First-principles data

At the RPBE//r²SCAN+rVV10 level, H2O adsorbed on a full inhibitor layer of butylphosphonic acid (bound by BuPO3H2 → PC4H10O3* + ½ H2; 4.8 per nm²) on pristine Pt(111) (in-plane cell area 1.67 nm²) (remark: r2SCAN+rVV10 missed its lab check on layers' densities and losses) shows an energy of molecular adsorption, with negative values meaning bound of 0.35 eV.
At the HSE06-D3(BJ)//r²SCAN+rVV10 level, (cyclopentadienyl)tris(dimethylamido)hafnium adsorbed on amorphous HfO2 with no terminating surface groups (in-plane cell area 1.19 nm²) (remark: not checked against measurements; crowded by its periodic images; one patch of a glass that a learned potential made) shows an energy of molecular adsorption, with negative values meaning bound of -3.39 eV.
At the optB88-vdW//r²SCAN+rVV10 level, H2 adsorbed on amorphous Ta2O5 with 4.7 OH per nm², carrying the product of O-H* + MoOF4 → O-MoOF3* + HF (1.27 nm² cell) (remark: not checked against measurements; one patch of a glass that a learned potential made; the precursor's own reaction is doubtful; the slab has a lower form) shows an energy of molecular adsorption, with negative values meaning bound of -0.10 eV.
According to RPBE//r²SCAN+rVV10, H2 adsorbed on a full inhibitor layer of pyridine (bound by pyridine → C5H4N* + H*; 3.8 per nm²) on bare TiSi2(001) in the C54 phase (in-plane cell area 1.57 nm²) (remark: r2SCAN+rVV10 missed its lab check on layers' densities and losses; the slab has a lower form) has an energy of molecular adsorption, with negative values meaning bound of 0.07 eV.
At the r²SCAN+rVV10 level, bis(cyclopentadienyl)nickel adsorbed on a full inhibitor layer of (dimethylamino)trimethylsilane (bound by SiMe3(NMe2) → SiC5H14N* + ½ H2; 1.9 per nm²), less one molecule per cell, on pristine Ru(0001) (in-plane cell area 1.57 nm²) (remark: not checked against measurements) shows an energy of molecular adsorption, with negative values meaning bound of -3.59 eV.
According to optB88-vdW//r²SCAN+rVV10, tricarbonyl(trimethylenemethane)ruthenium adsorbed on a full inhibitor layer of dichlorodimethylsilane (bound by SiMe2Cl2 → SiC2H6Cl* + Cl*; 1.7 per nm²) on bare TiN(100) (1.78 nm² cell) (remark: not checked against measurements; its electronic state is in doubt) has an energy of molecular adsorption, with negative values meaning bound of -1.16 eV.
At the ωB97M-V//r²SCAN+rVV10 level, H2 adsorbed on AlN(0001) (3 NH2 + 1 NH3 on every four surface Al atoms) with the surface product of N-H* + MoOF4 → N-MoOF3* + HF (in-plane cell area 1.00 nm²) (remark: not checked against measurements; the polar slab has an unscreened field; the precursor's own reaction is doubtful; the reference surface relaxed to a lower form) shows an energy of molecular adsorption, with negative values meaning bound of -0.09 eV.
At the HSE06-D3(BJ)//r²SCAN+rVV10 level, (cyclopentadienyl)indium adsorbed on a full inhibitor layer of (dimethylamino)trimethylsilane (bound by SiMe3(NMe2) + H* → SiC3H9* + C2H7N; 2.7 per nm²), less one molecule per cell, on amorphous Al2O3 with 7.2×10¹⁴ OH/cm² (in-plane cell area 1.11 nm²) (remark: not checked against measurements; one patch of a glass that a learned potential made; the slab has a lower form) shows an energy of molecular adsorption, with negative values meaning bound of -0.99 eV.
According to r²SCAN+rVV10, H2O adsorbed on a full inhibitor layer of CF3COOH (bound by CF3COOH → C2OF3* + O* + ½ H2; 3.4 per nm²) on pristine W(110) (in-plane cell area 1.48 nm²) (remark: this method missed its lab check on layers' densities and losses) has an energy of molecular adsorption, with negative values meaning bound of -0.91 eV.
At the rev-vdW-DF2//r²SCAN+rVV10 level, H2 adsorbed on methylated amorphous SiO2 (a model of SiOCH), with 2.8 Si-CH3 and 1.4 OH per nm², carrying the product of O-H* + CoCp(CO)2 → O-Co(CO)2* + CpH (in-plane cell area 1.45 nm²) (remark: not checked against measurements; a structure isn't fully relaxed; one patch of a glass that a learned potential made; the slab may have a lower form) shows an energy of molecular adsorption, with negative values meaning bound of -0.12 eV.
According to r²SCAN+rVV10, HfI4 adsorbed on a full inhibitor layer of butylphosphonic acid (bound by BuPO3H2 → PC4H10O3* + ½ H2; 5.4 per nm²) on pristine Cu(111) (in-plane cell area 1.48 nm²) (remark: not checked against measurements) has an energy of molecular adsorption, with negative values meaning bound of -0.38 eV.
At the optB88-vdW//r²SCAN+rVV10 level, tricarbonyl(cycloheptatriene)molybdenum adsorbed on hydroxylated monoclinic ZrO2(-111), with 4.5 bridging OH per nm² (1.33 nm² cell) (remark: not checked against measurements; a lower, reacted state exists; includes a rearrangement of the surface) shows an energy of molecular adsorption, with negative values meaning bound of -1.11 eV.
At the r²SCAN+rVV10 level, (1-ethyl-1,4-cyclohexadiene)(ethylbenzene)ruthenium adsorbed on amorphous Si3N4 with 4.3 F and 4.3 NH per nm² (1.16 nm² cell) (remark: not checked against measurements; crowded by its periodic images; one patch of a glass that a learned potential made; the slab has a lower form) shows an energy of molecular adsorption, with negative values meaning bound of -0.96 eV.
According to r²SCAN+rVV10, H2 adsorbed on amorphous WO3 with 4.1 OH per nm² (a model of tungsten's native oxide), carrying the product of MoF6 → MoF5* + F* (in-plane cell area 1.46 nm²) (remark: not checked against measurements; one patch of a glass that a learned potential made; the precursor's own reaction is doubtful) has an energy of molecular adsorption, with negative values meaning bound of -0.12 eV.
According to rev-vdW-DF2//r²SCAN+rVV10, H2O adsorbed on a full inhibitor layer of acetic acid (bound by AcOH + OH* → C2H3O2* + H2O; 3.8 per nm²) on non-crystalline RuO2 skin on Ru(0001) carrying 3.8 OH groups per nm² (native oxide of ruthenium, modelled) (in-plane cell area 1.57 nm²) (remark: r2SCAN+rVV10 missed its lab check on layers' densities and losses; its electronic state is in doubt; one patch of a glass that a learned potential made) has an energy of molecular adsorption, with negative values meaning bound of -1.12 eV.
At the r²SCAN+rVV10 level, H2 adsorbed on wurtzite CoO(0001) with 5.7 bridging OH per nm² (a model of cobalt's native oxide), carrying the product of Ru(EtCp)2 → C14H17Ru* + H* (by C-H scission, and then H2O leaves to the gas, taking the surface's OH with it) (in-plane cell area 1.40 nm²) (remark: not checked against measurements; the precursor's own reaction is doubtful) shows an energy of molecular adsorption, with negative values meaning bound of -0.11 eV.